Calculated properties

At the DFT-r2SCAN level, Cr3W2O15 (space group C2) shows a volumetric mass density of 4.93 g/cm³ and a cohesive energy per atom of 5.32 eV per atom.
According to r2SCAN+rVV10, LiBaP (space group P63/mmc) has a volumetric mass density of 3.82 g/cm³, an energy relative to the most stable decomposition products of -41 meV/atom and a cohesive energy per atom of 3.58 eV per atom.
At the r2SCAN+U level, Tl₂NiMnO₆ (space group No. 148) shows a volumetric mass density of 9.26 g/cm³ and an energy relative to the most stable decomposition products of 40 meV/atom.
At the DFT-r2SCAN level, Nb2W13Pd3In2 (space group P4/mmm) (no spin) shows a volumetric mass density of 15.81 g/cm³, a cohesive energy per atom of 6.80 eV per atom and an electronic DOS g(EF) of 0.465 per eV per atom.
At the DFT-r2SCAN level, KPt₄P (space group No. 2) (treated as non-magnetic) shows a volumetric mass density of 9.19 g/cm³, a cohesive energy per atom of 4.80 eV per atom and an electronic DOS g(EF) of 0.274 per eV per atom.
According to DFT-r2SCAN, YMnIn (space group No. 156) has a volumetric mass density of 6.30 g/cm³, an energy relative to the most stable decomposition products of 104 meV/atom, a cohesive energy per atom of 3.56 eV per atom and an electronic DOS g(EF) of 0.53 per eV per atom.
According to DFT-PBE, Li₅Pd (space group No. 194) has a volumetric mass density of 2.28 g/cm³, an energy relative to the most stable decomposition products of 56 meV/atom, a cohesive energy per atom of 2.11 eV per atom and an electronic DOS g(EF) of 0.33 per eV per atom.
At the DFT-r2SCAN level, Li2MgGe (space group Fm-3m) shows a volumetric mass density of 2.94 g/cm³, an energy relative to the most stable decomposition products of 86 meV/atom, a cohesive energy per atom of 2.48 eV per atom and an electronic DOS g(EF) of 0.17 per eV per atom.
According to DFT-r2SCAN, ScPtIn (space group P-62m) has a volumetric mass density of 10.12 g/cm³, an energy relative to the most stable decomposition products of -31 meV/atom, a cohesive energy per atom of 5.06 eV per atom and an electronic DOS g(EF) of 0.75 per eV per atom.
According to optB86b-vdW, AuSe2Cl (space group Cmcm) has a volumetric mass density of 7.07 g/cm³, an energy relative to the most stable decomposition products of -11 meV/atom and an electronic DOS g(EF) of 0.08 per eV per atom.
At the DFT-r2SCAN level, Cr₃ZnSb₃Te (space group No. 156) shows a volumetric mass density of 6.42 g/cm³, a cohesive energy per atom of 2.89 eV per atom and an electronic DOS g(EF) of 0.30 per eV per atom.
At the r2SCAN+rVV10 level, Rb₂Be₂O₃ (space group No. 64) shows a volumetric mass density of 3.75 g/cm³, an energy relative to the most stable decomposition products of 4 meV/atom and a cohesive energy per atom of 4.89 eV per atom.
According to r2SCAN+rVV10, Cs₂AuI₇ (space group No. 139) has a volumetric mass density of 4.89 g/cm³, an energy relative to the most stable decomposition products of 28 meV/atom and a cohesive energy per atom of 2.32 eV per atom.
At the DFT-PBE level, Li₂BeSi (space group No. 216) shows a volumetric mass density of 1.80 g/cm³, an energy relative to the most stable decomposition products of 37 meV/atom and a cohesive energy per atom of 3.04 eV per atom.
At the r2SCAN+U level, KFe₃O₅ (space group No. 12) shows a volumetric mass density of 4.45 g/cm³ and an energy relative to the most stable decomposition products of 17 meV/atom.
At the DFT-r2SCAN level, LaSmAl (space group No. 62) shows a volumetric mass density of 5.97 g/cm³ and an electronic DOS g(EF) of 1.047 per eV per atom.
At the DFT-r2SCAN level, MnCo2Ga2 (space group P-3m1) shows a volumetric mass density of 7.53 g/cm³, a cohesive energy per atom of 3.76 eV per atom and an electronic DOS g(EF) of 0.504 per eV per atom.
According to r2SCAN+U, MnO (space group No. 216) has a volumetric mass density of 4.45 g/cm³. Experiment gives MnO (manganosite, Fm-3m) a density of 5.4 g/cm³.
At the r2SCAN+rVV10 level, Cu₃PTe₄ (space group No. 121) shows a volumetric mass density of 6.03 g/cm³, an energy relative to the most stable decomposition products of 59 meV/atom, a cohesive energy per atom of 3.26 eV per atom and an electronic DOS g(EF) of 0.12 per eV per atom.
According to DFT-r2SCAN, YInF₆ (space group No. 2) has a volumetric mass density of 5.24 g/cm³, an energy relative to the most stable decomposition products of 45 meV/atom and a cohesive energy per atom of 5.07 eV per atom.
At the DFT-r2SCAN level, K₅Na₇O₆ (space group No. 5) shows a volumetric mass density of 2.44 g/cm³, an energy relative to the most stable decomposition products of 54 meV/atom and a cohesive energy per atom of 2.82 eV per atom.
At the r2SCAN+rVV10 level, Cs2CuInCl6 (space group P-3m1) shows a volumetric mass density of 3.97 g/cm³, an energy relative to the most stable decomposition products of 28 meV/atom and a cohesive energy per atom of 3.32 eV per atom.
At the r2SCAN+U level, CrTi₂O₅ (space group No. 10) shows a volumetric mass density of 4.41 g/cm³ and an energy relative to the most stable decomposition products of 56 meV/atom.
According to DFT-r2SCAN, ScNiGa₄Si (space group No. 123) has a volumetric mass density of 6.17 g/cm³, an energy relative to the most stable decomposition products of 95 meV/atom, a cohesive energy per atom of 3.90 eV per atom and an electronic DOS g(EF) of 0.41 per eV per atom.
At the DFT-PBE level, PbSiF₆ (space group No. 216) shows a volumetric mass density of 4.84 g/cm³, an energy relative to the most stable decomposition products of 19 meV/atom and a cohesive energy per atom of 4.67 eV per atom.
According to r2SCAN+rVV10, Nb₅Se₂ (space group No. 139) has a volumetric mass density of 7.83 g/cm³, an energy relative to the most stable decomposition products of 14 meV/atom, a cohesive energy per atom of 6.14 eV per atom and an electronic DOS g(EF) of 0.62 per eV per atom.
At the r2SCAN+rVV10 level, RbK₅S₃ (space group No. 44) shows a volumetric mass density of 2.05 g/cm³, an energy relative to the most stable decomposition products of 11 meV/atom and a cohesive energy per atom of 2.89 eV per atom.
At the DFT-r2SCAN level, Zr₂MnCo₄Sn (space group No. 166) shows a volumetric mass density of 8.33 g/cm³, an energy relative to the most stable decomposition products of 5 meV/atom, a cohesive energy per atom of 4.93 eV per atom and an electronic DOS g(EF) of 0.23 per eV per atom.
According to r2SCAN+rVV10, CsVWCl7 (space group P42/mmc) has a volumetric mass density of 4.12 g/cm³, an energy relative to the most stable decomposition products of 68 meV/atom, a cohesive energy per atom of 3.89 eV per atom and an electronic DOS g(EF) of 0.49 per eV per atom.
According to DFT-r2SCAN, Mg₂Ru₄IrSi₃ (space group No. 166) has a volumetric mass density of 9.21 g/cm³, a cohesive energy per atom of 5.52 eV per atom and an electronic DOS g(EF) of 0.55 per eV per atom.
At the DFT-r2SCAN level, Pd₅CuBi₂ (space group No. 51) shows a volumetric mass density of 12.32 g/cm³, an energy relative to the most stable decomposition products of 49 meV/atom, a cohesive energy per atom of 3.80 eV per atom and an electronic DOS g(EF) of 0.47 per eV per atom.
At the r2SCAN+rVV10 level, Fe₅Nb₂O₁₂ (space group No. 146) shows a volumetric mass density of 5.26 g/cm³ and a cohesive energy per atom of 5.92 eV per atom.